Calculated properties

r2SCAN meta-GGA run on ThCl4 (space group I41/amd) finished: magnetic moment = 0.00 μB per atom
r2SCAN meta-GGA run on Rb3Bi2(PO4)3 (space group C2/c) finished: shear modulus = 27 GPa, Young's modulus = 69 GPa
r2SCAN meta-GGA run on ruthenium niobium oxide RuNbO4 (space group P21/c), (10-3) surface plane finished: adsorption energy of whole H2 in r2SCAN = -0.58 eV
HSE06 hybrid DFT run on stibioclaudetite (SbAsO3) finished: calculated band gap = 4.54 eV
r²SCAN+rVV10 run on palladium tin oxide PdSn3O8 (space group Cmmm) finished: density = 7.01 g/cm³, energy above competing phases = 25 meV/atom, cohesive energy = 4.70 eV/atom
r2SCAN meta-GGA run on hafnium aluminum carbide HfAl4C4 (space group P-3m1), interstitial He atom (remark: in a cell of 27 atoms) finished: binding energy of one added He atom = -1.90 eV, volume that one added He atom takes up = 3.1 Å³
HSEsol run on lutetium tin oxide Lu2SnO (space group Cmcm) finished: density = 9.54 g/cm³, energy above competing phases = 33 meV/atom
r²SCAN+rVV10 run on GaZn3S4Br (space group I-4) finished: formation energy = -0.93 eV per atom